DFT results

With OFR2, we obtain for ThBi (R-3m) a D(E) averaged from about 0.2 eV below to about 0.2 eV above EF of 1.094 states/eV per atom and a Fermi velocity averaged over the Fermi surface of 5.231 10⁵ m/s.
Calculations on CH4N2Se (Pmc2_1) (applied [100]–[001] shear of +1.8%) with r2SCAN+D3(BJ) yield a conduction-band effective mass of 2.10 m_0.